Computed values

crystal	case	method	remark	result
excess Ti atom in non-crystalline Al₂O₃	q = +3, midgap Fermi level, mean over the most stable site in each supercell	r2SCAN	not checked against measurements; a learned potential made the glass	solution energy (against bulk Ti) -1.45 eV; solution energy (against a free Ti atom) -6.09 eV
reaction Cu(hfac)(cod)* → Cu(cyclo[CCH2CH2CHCHCH2CH2CH])(hfac)* + H* on Al-terminated θ-CuAl2(001)	cod: 1,5-cyclooctadiene, hfac: hexafluoroacetylacetonate	harmonic transition-state theory on rev-vdW-DF2	this method missed its lab check on barriers; a bond is so stretched that an adsorbate may be little more than its pieces; a lower path, on which other bonds change too, may exist; it probably has a faster way to split	log10 of the forward rate constant in s⁻¹ (200 °C) -1.1; log10 of the forward rate constant in s⁻¹ (300 °C) 1.3; log10 of the forward rate constant in s⁻¹ (400 °C) 3.0
gaseous Hf(OMe)4(NHMe2)	name: (dimethylamine)tetramethoxohafnium	binary-encounter-Bethe (BEB) theory on G0W0 levels//ωB97X-D3(BJ)	not checked against measurements	peak total electron-impact ionization cross section 33.9 Å²; electron energy at the peak of the ionization cross section 79 eV
Co_Ru at the Σ5 (210)[001] STGB of CsCl-type RuAl	1 solute atom per 1.19 nm²	r2SCAN	not checked against measurements	segregation energy from a substitutional site in bulk RuAl (negative if bound) (most stable site) -0.27 eV
amorphous In-Ga-Zn oxide (In:Ga:Zn = 2:3:1)	Ga atom (bonded to 5 O; 3.62 Å from the defect) (the lower in coupling of 2 such) at an O vacancy (charge 0; the missing O was bonded to 1 In and 2 Ga; nearest metals In at 1.3 Å, Ga at 1.8 Å, Ga at 2.4 Å, In at 3.3 Å and Zn at 3.5 Å)	r2SCAN	such values missed their lab check; a learned potential made the glass	quadrupole coupling C_Q of ⁷¹Ga -10.7 MHz; field-gradient asymmetry η 0.72
sapphire (alumina)	Y-La pair (Y_Al–La_Al), charge +1, spin 1/2, about C1 symmetry, nucleus: Y with 10 O at 2.02 to 3.06 Å, part of the defect, 2.51 Å from the atom with the most spin	r2SCAN on HSE06 geometries	-	net spin on the atom (in its Voronoi cell) -0.006 electrons
one boron atom on suspended defect-free monolayer 1H-MoS₂	-	r2SCAN+rVV10	r2SCAN+rVV10 missed the one such barrier measured; the top may be in a higher spin state; the top is a crossing of two spin states, not a saddle	energy relative to the free atom (at the transition state for passing through) -2.02 eV
amorphous In-Ga-Zn-O (In:Ga:Zn = 1:2:1)	Ga atom (bonded to 5 O; 3.42 Å from the defect) at interstitial H (charge +1; as a hydroxyl; nearest metals Ga at 2.3 Å, In at 2.6 Å, Ga at 2.8 Å, Ga at 2.8 Å and Ga at 2.9 Å)	HSE06 on r2SCAN geometries	such values missed their lab check; a learned potential made the glass	quadrupole coupling C_Q of ⁷¹Ga -15.8 MHz
α-cristobalite SiO₂(101) slab bearing 4.9 single silanols (≡Si-OH) per square nanometer of surface	band of the O-H stretch of weakly hydrogen-bonded OH bonded to Si (2 modes per cell) at the reacting site before the step O-HfCl3* + MeNH2 → O-HfCl2(NHMe)* + HCl (earlier: HfCl4 binds at O-H and loses Cl as HCl), in-plane cell area of 1.6 nm²	r2SCAN+rVV10	-	mean length of the stretching bonds 0.963 Å; Cartesian force constant between the bond's two atoms (along the bond) 49.1 eV/Å²; hydrogen-bond length from H to Cl or O 2.54 Å
amorphous Si₃₆O₇₅H₆ cell representing SiO₂ with one OH per six silicon atoms	reaction Si-O + HBr → Si-Br + H-O of one molecule with one Si-O bond, a single typical 1.59 Å bond between the attacked Si (bound to 4 O) and the leaving O (bound to 2 Si, bond angle 172°)	r2SCAN on r2SCAN+rVV10 geometries	barely checked against measurements; the glass is a bond-switching model; probably about 0.2 eV too low, to judge by coupled cluster on molecules; the attacked bond doesn't fully break	transition-state energy (relative to the free gas and the empty glass) 1.94 eV; activation barrier (from the molecule's lowest state beside the bond) 1.12 eV
loss of the CH₃C(O)CHC(CH₂)O ligand from adsorbed Rh(CH₃C(O)CHC(CH₂)O)(CO)₂, giving Rh(CO)₂* + CH₃C(O)CHC(CH₂)O*, on Rh(111)	-	harmonic transition-state theory on rev-vdW-DF2	this method missed its lab check on barriers; a ligand is bound by another atom than usual; DFT didn't follow the whole path	log10 of the backward rate constant in s⁻¹ (300 °C, per site at unit coverages) 8.1
reaction Al(C₂H₅)₃* → Al(C₂H₅)₂* + C₂H₅* on the Al/Ir termination of IrAl(110) precovered by F at 9.8 per nm²	in-plane cell area 1.02 nm²	harmonic transition-state theory on optB88-vdW//rev-vdW-DF2	the same calculation in rev-vdW-DF2 missed its lab check on clean surfaces' barriers; the surface itself rearranges; an adsorbed state may be short-lived; it may split as it lands; the layer has a lower arrangement that the search missed; the saddle has no imaginary mode on a rigid slab; the search may have missed a lower arrangement of the layer; may include a further rebuilding of the surface; may be too fast, as any rise to the separated fragments isn't counted	log10 of the forward rate constant in s⁻¹ (200 °C) 12.6; log10 of the forward rate constant in s⁻¹ (300 °C) 12.6; log10 of the forward rate constant in s⁻¹ (400 °C) 12.6